Calculated properties

r2SCAN on r2SCAN+rVV10 geometries gives a Cl atom (bonded to Ti) of intact adsorbed TiCl4 on bare (010) surface of NiSi (space group Pnma, b < a and b < c) (coverage 0.89 × 10¹⁴ cm⁻²) (remark: the thin slab distorts; the surface is metastable, as it has a lower form; may be in another magnetic state; at best metastable, as a reacted form is lower) a net Bader charge of the chlorine atom in the ground state of -0.53 e, a Bader charge on Cl in the core-hole state, including the charge of the hole of 0.02 e and an adsorbate Bader electron gain in the core-hole state (overstates charge transfer) of 0.78.
r2SCAN with a full core hole predicts that an O atom (of a hydroxyl; neighbours In at 2.26 Å (which has 6 O), In at 2.28 Å (5 O), In at 2.33 Å (6 O); H at 0.980 Å; 0.98 Å from the defect) at interstitial H (charge +1; as a hydroxyl; nearest metals In at 2.7 Å, In at 2.7 Å, Ga at 2.8 Å, In at 2.8 Å and In at 2.9 Å) in amorphous In-Ga mixed oxide with a molar In-to-Ga ratio of 1:1 (1 eV smearing, energy calibration from the experimental ZnO peak position) (remark: not checked against measurements; a learned potential made the glass; includes a lasting rearrangement of the glass) has an oxygen K-edge photoabsorption cross section at peak 1 of 2 of 1.06 Mb and an O K-edge absorption cross section at the 2nd of 2 peaks of 1.25 Mb.
RPBE gives the vacancy in Rh (metallic rhodium) (Fm-3m) (larger supercell with 256 lattice sites) (remark: the same calculation in r2SCAN missed its lab check on diffusion in compounds, but not in pure metals) a formation energy of 1.67 eV.
rev-vdW-DF2 predicts that SiF(ads) on CoSi(100), mixed Co–Si termination (1.17 nm² of surface per periodic cell) (remark: not checked against measurements) has a ΔEf per adsorbate at θ = 11.9 nm⁻² (ref. HF(g), SiH4(g), H2(g)) of -1.61 eV, a ΔEf per adsorbate at θ = 12.8 nm⁻² (ref. HF(g), SiH4(g), H2(g)) of -1.51 eV and a ΔEf per adsorbate at θ = 15.4 nm⁻² (ref. HF(g), SiH4(g), H2(g)) of -1.23 eV.
transition-state theory on RPBE//r2SCAN+rVV10 gives the etch step (*Ge)2GeCl2 + Cl(g) → (*Ge)GeCl3 + *Ge• (Cl• breaking the Ge-Ge back bond; once the site has reacted with 1 Cl2) on Ge(100)-(2×1) passivated with one Cl per dimer atom (two per dimer) (simulation cell with a 1.28 nm² cross-section parallel to the surface) (remark: r2SCAN+rVV10 missed its lab check on barriers; includes the strain of a crowded layer; semilocal DFT tends to lower or remove radicals' barriers; the path was followed in a higher electronic state; without the halogen atom's spin-orbit coupling) a base-10 logarithm of the forward rate per unoccupied site in s⁻¹, from the gas at 1 Torr, 25 °C of -1.2, a base-10 logarithm of the forward rate per unoccupied site in s⁻¹, from the gas at 1 Torr, 250 °C of 0.8 and a base-10 logarithm of the forward rate per unoccupied site in s⁻¹, from the gas at 1 Torr, 600 °C of 2.0.
RPBE-D3//r2SCAN+rVV10 predicts that dicobalt hexacarbonyl tert-butylacetylene adsorbed on a free monolayer of WSe2 (molecular adsorbate, areal density 0.66 nm⁻²) (remark: not checked against measurements) has an E_slab+ads − E_slab − E_ads,free of -0.90 eV.
r2SCAN + Boltzmann transport with a constant relaxation time predicts that shandite (Ni3Pb2S2) (DFT-r2SCAN optimised crystal structure) (remark: this method missed its lab check on Hall coefficients for a constant mean free path) has an ordinary Hall coefficient for B ∥ a and ωcτ ≪ 1 at 295 K (RH < 0 for electrons) of -20.6 ×10⁻¹⁰ m³/C, a low-field ordinary Hall coeff. (295 K, B ∥ c, n-type negative) of -28.2 ×10⁻¹⁰ m³/C and an ordinary Hall effect (OHE) coefficient averaged over orientations at 295 K (weak field, negative for electrons) of -23.1 ×10⁻¹⁰ m³/C.
rev-vdW-DF2//r2SCAN+rVV10 gives atomic H adsorbed on GaN(0001), with three Cl for every four top Ga atoms (coverage 0.95 per nm²) (remark: not checked against measurements; the slab has an unscreened polarization field; a bond of the surface opens) an E_slab+ads − E_slab − E_ads,free of -1.00 eV and an adsorption energy with respect to 1/2 H2(g) of 1.43 eV.
rev-vdW-DF2 gives CH2C adsorbed on the (110) facet of Al3Ta with Al as the terminating layer a net atoms-in-molecules (AIM) charge of the adsorbate of -1.79 e, a work function change upon adsorption at one adsorbate per 1.4 nm² of -0.02 eV and a wavenumber of the stiffest harmonic adsorbate mode of 2957 1/cm.
HSE06-D3(BJ)//r2SCAN+rVV10 predicts that the etch step (*O)Si(OH)3 + H2O(g) + H2O(g) → *OH + H2O(g) + Si(OH)4(g) (H2O breaking the last Si-O back bond, with a second H2O as the proton's relay; once the site has reacted with 2 H2O) on OH-functionalized amorphous SiO2 at 4.1 OH/nm² (at the silicon atom originally bound to oxygen at 1.61, 1.61, 1.63 and 1.65 Å, with the 1.63 Å bond being cleaved, 1.45 nm² slab model) (remark: not checked against measurements; one patch of a glass that a learned potential made; one site of one small amorphous model; the surface is metastable, as it has a lower form) has a ΔE_ads of the co-adsorbed reactant pair (negative if favorable) of -1.34 eV, a reaction energy ΔEr (free reactants → free products) of 0.74 eV, an energy of the adsorbed products relative to the separated reactants of -0.82 eV and an energy to remove the two co-adsorbed product molecules to the gas phase of 1.56 eV.
r2SCAN gives an O atom (bonded to 2 In, 1 Ga and 1 Zn at 1.95 to 2.26 Å) in amorphous indium gallium zinc oxide with an atomic ratio of In:Ga:Zn = 2:1:2 (pristine, quenched model 3) (remark: such values missed their lab check; a learned potential made the glass) an electric quadrupole coupling constant C_Q of the O-17 nucleus of 2.42 MHz and a quadrupolar asymmetry parameter ηQ of 0.33.
r2SCAN+rVV10 predicts that a rearranged form of bare monoclinic HfO2(001), after replacing 2.8 O per nm² by S (1.05 nm² cell) has a modification-induced vacuum level shift, measured against the potential deep inside the slab of 0.53 eV.